Computed values

When an In atom (bonded to 4 O and 1 H; to 5 O without the defect; 1.93 Å from the defect) at an O vacancy holding one H (charge -1; as H on metal; the missing O was bonded to 2 In, 1 Ga and 1 Zn; nearest metals Zn at 2.0 Å, Ga at 2.1 Å, In at 2.3 Å, In at 2.5 Å and In at 3.2 Å) in amorphous In-Ga-Zn oxide (In:Ga:Zn = 3:1:1) is calculated with LAK on r2SCAN geometries (remark: such values missed their lab check, which had only other elements; a learned potential made the glass; it may ionize in a larger cell; metals trap two of the electrons, and in HSE06 such forms are almost never as stable as charge +1), the indium-115 quadrupolar coupling C_Q is -214 MHz.
When the elementary step Al(CH3)3* → Al(CH3)2* + CH3* on NiAl(110) (Al/Ni termination) precovered with 2.1 PF3 per nm² (in-plane cell area 0.94 nm²) is calculated with rev-vdW-DF2, the Al-C bond length in the transition state (breaking bond) is 2.64 Å, the ν‡ (magnitude of the imaginary frequency, fixed slab) is 78 cm-1, the net Bader charge of the adsorbate at the transition state is 0.20 e and the change in forward activation energy on including zero-point energy is 0.00 eV.
When the gas-phase dissociative ionization e⁻ + GeMe2(tBu) → GeMe(tBu)⁺ + CH3 + 2 e⁻ is calculated with CCSD(T)//ωB97X-D3(BJ) (remark: not checked against measurements), the thermochemical threshold at 0 K is 9.67 eV.
When In migration by the interstitial mechanism in ZrB2 (P6/mmm) is calculated with optB86b-vdW on r2SCAN geometries (remark: not checked against measurements; may not be converged with the cell's size; a lower path may be missing), the solution energy at the highest saddle point, relative to bulk In is 15.39 eV.
When a Fe-for-Ga substitution paired with a Mg-for-Ga substitution in wurtzite gallium(III) nitride (P63mc, hexagonal) (charge 0, spin 2, about Cs symmetry, nucleus: Ga with 4 N at 1.94 to 1.96 Å, 3.21 Å from the atom with the most spin, mean of 2 alike) is calculated with HSE06 (remark: the isotropic part lacks core polarization), the ⁶⁹Ga isotropic hyperfine coupling is 10.1 MHz and the ⁶⁹Ga anisotropic hyperfine parameter b (A∥ = a + 2b) is 1.38 MHz.
We ran optB88-vdW//rev-vdW-DF2 on the reaction Hf(CH3O)(MeCp)2(CH3)* → Hf(CH3O)(MeCp)2(CH2)* + H* on Hf/N-terminated HfN(100) (remark: this method puts whole depositions too far uphill) and found that its reaction energy at infinite separation of the adsorbed species is -0.06 eV.
We ran rev-vdW-DF2 on cyclo[CH2CH2CH2CH2CH2CH2]* + * → cyclo[CH2CH2CH2CH2CH2CH]* + H* on RuAl(110) (Al/Ru-terminated) and found that its C-H bond length in the transition state (breaking bond) is 1.64 Å, its ν‡ (magnitude of the imaginary frequency, fixed slab) is 886 cm-1, its net Bader charge of the adsorbate at the transition state is -0.22 e and its change in forward activation energy on including zero-point energy is -0.15 eV.
We ran r²SCAN on orthorhombic nickel trialuminide (NiAl3) (Pnma, orthorhombic) (cementite-type structure, axes c < a < b, in shear on (010) along [100], other stresses relaxed) and found that its length of the most stretched Ni–Al bond at 17.5% shear strain is 2.689 Å, its length of the most stretched Ni–Al bond at 21% shear strain is 2.799 Å, its length of the most stretched Ni–Al bond at 22.8% shear strain is 2.865 Å and its length of the most stretched Ni–Al bond at 24.5% shear strain is 2.960 Å.